Simulation summary

With hybrid DFT (HSE06), we obtain for a magnesium substitutional on hafnium (Mg_Hf) in m-hafnium oxide (charge -1, spin 1/2, about C1 symmetry, nucleus: Hf with 7 O at 2.04 to 2.23 Å, 2.23 Å from the atom with the most spin) (remark: this charge is never the stable one; the isotropic part lacks core polarization) an isotropic component of the ¹⁷⁷Hf hyperfine tensor of -16.0 MHz and a ¹⁷⁷Hf anisotropic hyperfine parameter b (A∥ = a + 2b) of -0.72 MHz.